First-principles data

Calculations on a nanosheet of In4TeSe2S [#8] (1 layer) with HSE06@PBE (remark: doubtful) yield an E_vac − E_VBM of 5.96 eV.

With WC, we obtain for CoNiSi4(001) surface [#12] (19.2 Å film) a work function of 4.92 eV.

Calculations on cadmium tin phosphide (CdSnP2) [#160] with PBEsol yield an atomic volume of 25.3 Å³ per atom.

With PET-OMAD-S+D3(BJ) (machine-learned potential), we obtain for BiSbTe3 [#160] an atomic volume of 30.6 Å³ per atom.

With LDA, we obtain for the (100) surface of K4NaCl5 [C2/m] (12.8 Å film) an E_vac − E_VBM of 4.59 eV.

With PBEsol, we obtain for YSc2N3 [P-3m1] a density of electronic states g(E) within roughly 0.2 eV on either side of the Fermi level of 0.029 states/eV per atom.

Calculations on a (10-10) slab of AuAgSn2 (about 7 Å thick, with Pb for the outermost Sn) with LDA yield a work function of 4.14 eV.

With r²SCAN, we obtain for CdIn2Se3S [#1] a density of 5.069 g/cm^3, a ⟨d_NN⟩ of 2.548 angstrom, a lattice parameter a of 5.877 angstrom, a lattice constant b of 5.907 angstrom, a c of 7.094 angstrom and a Se–neighbour distance averaged over the 3 closest atoms of 2.625 angstrom.

Calculations on GeCSi14 [#6] with PW91 (remark: doubtful: it includes the strain energy of another functional's geometry) yield an enthalpy of formation of 0.10 eV/atom.

Calculations on InAlNSb(11-20) surface [#156] (5.8 Å film) with WC (remark: doubtful) yield a density of electronic states g(E) within roughly 0.2 eV on either side of the Fermi level of 0.097 states/eV per atom.

When ZrN (Fm-3m) is measured, the work function is 3.9 eV. Calculations on the (110) surface of rock-salt ZrN [Fm-3m] (11.4 Å film) with PBEsol yield a work function of 2.89 eV.

With PBEsol, we obtain for Nb4Co4Sn3Pb [P-43m] a B_0 of 170 GPa.

With PBE, we obtain for Rb3PtO2 [#136] (remark: doubtful) an elastic stiffness constant C44 of 4.68 GPa, an isotropic Poisson ratio (VRH) of 0.343, a v_L (polycrystal) of 2.803 km s⁻¹, a shear sound speed (polycrystalline) of 1.371 km s⁻¹ and a Debye temperature from elastic constants of 153.9 K.

With PET-OMat-S (machine-learned potential), we obtain for BeZn4Se5 [I-4m2] (remark: without LO-TO splitting) a highest Γ-point phonon frequency of 493 cm^-1.

With PBEsol, we obtain for beta-calcium digermanide(11-20) surface (8.0 Å film) a ⟨d_NN⟩ of 2.616 angstrom, a height difference between the highest and lowest nuclei in the film of 6.633 angstrom and a minimum nearest-neighbour distance of 2.425 angstrom.

With PBEsol, we obtain for the (010) surface of orthorhombic PtSi [Pnma] (5.4 Å film) a density of electronic states g(E) within roughly 0.2 eV on either side of the Fermi level of 0.385 states/eV per atom.